First-principles data

## intermetallic Ti₂PtAl₃ in No. 65
HSE06 hybrid DFT results
electronic density of states near the Fermi level (within about 0.2 eV): 0.347 states/eV per atom
G_Hill: 83.13 GPa
Young's modulus (Voigt–Reuss–Hill average): 209.9 GPa
Poisson's ratio from the Hill-averaged bulk and shear moduli: 0.263
longitudinal sound speed in the polycrystalline material: 6.196 km s⁻¹
transverse sound velocity vt of the polycrystalline aggregate: 3.516 km s⁻¹

## Ba₂CuO₂F in No. 166, +2% isotropic strain within the (0001) plane
r2SCAN meta-GGA results
lowest ω_opt(Γ) (< 0 if imaginary): 53.68 1/cm
one-third of the trace of the high-frequency dielectric tensor: 3.500
directionally averaged long-wavelength refractive index: 1.871
ne − no: -0.122

## BaSi2 in I41/amd
r2SCAN-L results
calculated band-gap energy: 0.00 eV
measured: BaSi2 (orthorhombic BaSi2 type, Pnma): band gap 1.3 eV (300 K, indirect)

## ZrMo₂O₈ (zirconium molybdate) in No. 31, under uniaxial strain of -1% in the [001] direction
GGA-PBEsol results
lowest ω_opt(Γ) (< 0 if imaginary): 26.62 1/cm
one-third of the trace of the high-frequency dielectric tensor: 3.760
directionally averaged long-wavelength refractive index: 1.939

## LaRhP (lanthanum rhodium phosphide) in No. 109
HISS+SOC results
mean atomic volume: 20.2 A^3/atom

## alpha-bismuth oxide, under 15 GPa
DFT-LDA results
calculated Eg^dir: 2.199 eV
measured: Bi2O3 (β, tetragonal, P-421c) at ambient pressure: band gap 2.58 eV

## PdAg2Sn4 in R-3m
BEEF-vdW results
mean atomic volume: 24.9 A^3/atom

## Ba3B2Ti3O12 in P-62m
r2SCAN meta-GGA results
formation energy per atom: -3.22 eV/atom

## Sr₂BiSbO₆ in No. 148
r2SCAN meta-GGA results
lowest ω_opt(Γ) (< 0 if imaginary): 69.19 1/cm
one-third of the trace of the high-frequency dielectric tensor: 4.599
directionally averaged long-wavelength refractive index: 2.144
ne − no: -0.082

## Pb₅Te₃SSe in No. 8
GGA-PBEsol results
remark: without LO-TO splitting
maximum zone-center phonon frequency (no LO-TO splitting): 166 1/cm

## KAgMgSeS in No. 2
GGA-PBEsol results
mean atomic volume: 25.8 A^3/atom

## intermetallic PtAl₃ in No. 221
GGA-PBEsol results
mean atomic volume: 14.8 A^3/atom

## TlGa₃Al₂As₆ (thallium gallium aluminum arsenide) in No. 156
SevenNet-0 (machine-learned potential) results
mean atomic volume: 25.2 A^3/atom

## intermetallic PtNiRu₂ in No. 123
vdW-DF-cx results
electronic density of states near the Fermi level (within about 0.4 eV): 1.535 states/eV per atom

## intermetallic Zr₄PdZn in No. 65
HSE06 hybrid DFT results
elastic-constant Debye temperature TD: 313.4 K

## rock salt barium oxide, +0.5% isotropic strain within the (001) plane
r2SCAN meta-GGA results
E(ε) − E(0): 0.355 meV/atom
average in-plane normal stress (+ tensile, − compressive): 0.705 GPa

## Y₃GaAl₂N₆ (yttrium gallium aluminum nitride) in No. 156
r2SCAN+SOC results
formation energy per atom: -1.27 eV/atom

## Sr₂Cu₂ZrSe₅ (strontium copper zirconium selenide) in No. 12
HSE06 hybrid DFT results
calculated Eg^dir: 0.875 eV

## LaYGeSe in No. 160
HISS results
electronic density of states near the Fermi level (within about 0.2 eV): 0.103 states/eV per atom

## ScGe₂NbO₈ in No. 82
CAM-B3LYP results
calculated band-gap energy: 7.83 eV

## LaAgAuSi₂ (lanthanum silver gold silicide) in No. 22
r2SCAN meta-GGA results
calculated band-gap energy: 0.00 eV

## MgGa₂SiSb₄ in No. 121
GGA-PBEsol results
remark: doubtful: the gap is so narrow that the bands may be inverted
hole effective mass (harmonic mean over directions): 0.059 mₑ

## CaPtGe (calcium platinum germanide) in No. 44, under 3 GPa
HSEsol results
electronic density of states near the Fermi level (within about 0.2 eV): 0.293 states/eV per atom

## hexagonal perovskite barium nickelate, uniaxial [0001] strain of -3%, laterally clamped
GGA-PBEsol results
lowest ω_opt(Γ) (< 0 if imaginary): 49.57 1/cm

## Hg₂B (mercury boride) in No. 164
r2SCAN meta-GGA results
lowest ω_opt(Γ) (< 0 if imaginary): -96.27 1/cm

## intermetallic TaTiW in No. 74, using the ZrTiW cell parameters
HISS results
calculated band-gap energy: 0.00 eV

## Ti₂Cr₂C₃ (titanium chromium carbide) in No. 12
GGA-PBEsol results
elastic-constant Debye temperature TD: 756.7 K

## LaInS₂ (lanthanum indium sulfide) in No. 166
WC results
remark: without LO-TO splitting
maximum zone-center phonon frequency (no LO-TO splitting): 235 1/cm

## NaGeP in No. 160
r2SCAN meta-GGA results
conduction-band effective mass: 0.29 mₑ

## CaReF₆ (calcium rhenium fluoride) in No. 148
r2SCAN meta-GGA results
largest on-site spin moment: 1.780 μ_B

## Sn₂Sc₂Se₅ (tin scandium selenide) in No. 164
HSE06 hybrid DFT results
calculated band-gap energy: 0.33 eV

## KZrF5 in Immm, -1% biaxial strain in the (001) plane
HSE06+BSE results
binding energy E_bind of the lowest momentum-direct exciton: 3.602 eV
lowest optically allowed excitonic transition energy: 6.830 eV
refractive index at 589 nm including excitonic effects: 1.454